Simulation summary

[r2SCAN+rVV10] vanadium tetraphosphide in C2/c, monoclinic, (0 0 1) surface plane, t_film = 8.1 Å: work function = 5.2 eV
[DFT-r2SCAN] PtNb₂Te₆ in C2/m, monoclinic, 2D slab, 1 layer thick: work function = 4.7 eV
[DFT-r2SCAN] TaRhAl₂ in P4/mmm, tetragonal, (1 1 0) surface plane, t_film = 4.1 Å: work function = 4.3 eV
[DFT (LDA)] La₂Cu₆P₃ in P6̄2m, hexagonal, (101̄0) surface plane, t_film = 12.4 Å: work function = 3.1 eV